{"formula": "La2RuSi3", "sg": "Fmmm", "xc": "DFT-r2SCAN", "⟨V_Bader⟩(La) [Å3]": 21.9, "⟨V_Bader⟩(Ru) [Å3]": 23.9, "⟨V_Bader⟩(Si) [Å3]": 21.0}